First-principles data

compound	symmetry	theory	result
SO3	Ama2	r2SCAN+rVV10 shifted to the HSE06 gap	refractive index for 589 nm light polarised parallel to the a-axis 1.63; n (E ∥ b, λ = 589 nm) 1.69; refractive index for 589 nm light polarised parallel to the c-axis 1.68
Rb2FeBr4	P-1	r2SCAN+U+rVV10 shifted to the HSE06 gap	index of refraction at 15° to the b-axis for a wavelength of 589 nm 1.74; refractive index for 589 nm light polarised at an angle of 44° to the a-axis 1.75; refractive index at 589 nm at 26° to the c axis 1.76
Lu(SeO3)Cl	Pnma	r2SCAN shifted to the HSE06 gap	refractive index for 589 nm light polarised parallel to the a-axis 1.80; n (E ∥ b, λ = 589 nm) 1.84; refractive index for 589 nm light polarised parallel to the c-axis 1.90
Ag2MgP2S6	C2/c	r2SCAN+rVV10 shifted to the HSE06 gap	n(589 nm, E ⊥ ab) 2.32; n (E ∥ b, λ = 589 nm) 2.67; refractive index for 589 nm light polarised parallel to the a-axis 2.68
Na2CeI6	R-3	r2SCAN+rVV10 shifted to the HSE06 gap	n⊥c (λ = 589 nm) 2.47; refractive index for 589 nm light polarised parallel to the c-axis 2.51
K4ZnO3	P-1	r2SCAN shifted to the HSE06 gap	index of refraction at 43° to the b-axis for a wavelength of 589 nm 1.71; refractive index for 589 nm light polarised at an angle of 31° to the a-axis 1.76; refractive index at 589 nm at 36° to the c axis 1.77
Ba6BiP3	P21/m	r2SCAN+rVV10 shifted to the HSE06 gap	n (E ∥ b, λ = 589 nm) 3.13; refractive index at 589 nm at 49° to the c axis 3.31; refractive index for 589 nm light polarised at an angle of 32° to the a-axis 3.76
Ag2SeO3	P21/c	r2SCAN shifted to the HSE06 gap	refractive index at 589 nm at 29° to the c axis 2.10; refractive index for 589 nm light polarised at an angle of 29° to the a-axis 2.18; n (E ∥ b, λ = 589 nm) 2.19
MnPaCl6	P-31m	r2SCAN+U+rVV10 shifted to the HSE06 gap	n⊥c (λ = 589 nm) 1.76; refractive index for 589 nm light polarised parallel to the c-axis 1.96
CuZnGaSe3	Cm	r2SCAN shifted to the HSE06 gap	n (E ∥ b, λ = 589 nm) 2.82; refractive index for 589 nm light polarised at an angle of 53° to the a-axis 3.00; refractive index at 589 nm at 28° to the c axis 3.06
BaV2O6	P-31m	r2SCAN shifted to the HSE06 gap	n⊥c (λ = 589 nm) 2.51; refractive index for 589 nm light polarised parallel to the c-axis 2.32
KP	P212121	r2SCAN+rVV10 shifted to the HSE06 gap	refractive index for 589 nm light polarised parallel to the a-axis 3.31; n (E ∥ b, λ = 589 nm) 2.63; refractive index for 589 nm light polarised parallel to the c-axis 2.54